Simulation summary

Within SevenNet-l3i5 (machine-learned potential), Be1 Mg1 Mn2 Te4 in Cm (uniaxial strain ∥ [010]: +1.5%) is found to have a mean atomic volume of 30.5 Å³ per atom.
Within GAM, TaNb4Mo5 in P4/mmm is found to have a computed electronic band gap of 0.00 eV.
Cu4 Si1 in I4/m was studied in GGA-PBEsol, where its mean atomic volume equals 11.5 Å³ per atom.
Ir1 Mo1 O5 in Amm2 was studied in MS-B86bl, where its DOS near EF (about ±0.2 eV) equals 0.249 states/eV per atom.
Within MN15, rhombohedral KNbO3 is found to have a computed lowest direct bandgap of 6.390 eV.
Within r²SCAN, TiCr4Mo2 in R-3m is found to have a ΔEf of 0.16 eV atom⁻¹.
Within SevenNet-0 (machine-learned potential), Cu6 Sn1 in R-3m (+2.25% biaxial (10-10) strain at constant perpendicular cell length) is found to have an energy difference ΔE with respect to the unstrained lattice of 9.708 meV/atom and a direction-averaged in-plane stress σip (positive for tension) of 4.899 GPa.
Si2 W1 Zn1 in I-4m2 was studied in r²SCAN, where its mean atomic volume equals 13.8 Å³ per atom.